Compound; Symmetry; Theory; Remark; Formation energy [eV atom⁻¹]
tetragonal Li₄NH; I4₁/a, no. 88; LAK; doubtful: it includes the strain energy of another functional's geometry; -0.47
PbCd2Zn3Se6; Cm; PET-MAD-S 1.6 (machine-learned potential); -; -0.73
orthorhombic Mo₂Re; Fmmm, no. 69; GGA-PBE; -; 0.07
cubic SnZr₃O₄F₆; Fm-3m, no. 225; GGA-PBEsol; -; -3.39